| Formula | Space group | System | Method | Remark | Result |
|---|---|---|---|---|---|
| SnIrO₄ | #109 | (110) slab, 9.3 Å thick | DFT-PBEsol | - | mean nearest-neighbour (NN) spacing 1.972 Å; distance between the top and bottom atomic planes of the slab 9.104 Å; min. internuclear distance 1.924 Å |
| In₃Ga₃As₅Sb | #156 | neutral missing As atom (V(As)) (site 2 of 5), 48 atoms per supercell, pure elements as reference | r²SCAN+D4 | doubtful: it includes the strain energy of another functional's geometry | E_f 3.22 eV |